Calculated properties

According to r2SCAN, TlHf9TaO21 (P-1) has a bulk modulus of 140 GPa.
At the r2SCAN+rVV10 level, chalcopyrite BeSiP2 shows a total magnetic moment per atom of 0.00 μB/atom.
At the r2SCAN+U level, YCr7Sn8TaAs7O48 (Cmm2) shows a volume of 10.7 A^3/atom.
According to r2SCAN+rVV10, CsScSe2 (R-3m) has a calculated electronic band gap of 1.61 eV.